Computed values

We ran HSE06 on Zr$_{4}$CuAs (space group P4/mcc) and found that its density of electronic states g(E) within roughly 0.4 eV on either side of the Fermi level is 0.680 states/eV per atom.

We ran LDA on Zr substituting for Hf in Hf2TaNbGe2 (space group Immm) (1 in 10) and found that its density of electronic states g(E) within roughly 0.4 eV on either side of the Fermi level is 0.492 states/eV per atom.

We ran MS-PBEl on ScPtZn (space group Cmcm) and found that its density of electronic states g(E) within roughly 0.4 eV on either side of the Fermi level is 0.467 states/eV per atom.

When a neutral Ru-on-Rh antisite in Ru$_{2}$Rh (space group P$\bar{3}$m1) (supercell of 54 atoms) is calculated with PBEsol, the density of electronic states g(E) within roughly 0.4 eV on either side of the Fermi level is 0.983 states/eV per atom.